When an H atom (neighbours Zn at 1.62 Å (which has 3 O), Ga at 1.68 Å (4 O); nearest O at 2.46 and 2.48 Å) at interstitial H (charge -1; as H on metal; nearest metals Zn at 1.6 Å, Ga at 1.7 Å, Zn at 3.0 Å, Zn at 3.2 Å and Ga at 3.3 Å) in amorphous InGaZnO4 is calculated with HSE06 on r²SCAN geometries (remark: such values missed their lab check, which had only other elements; a learned potential made the glass; usually not the lowest form at this charge), the C_Q(²H) is 0.081 MHz and the electric field gradient asymmetry parameter is 0.39.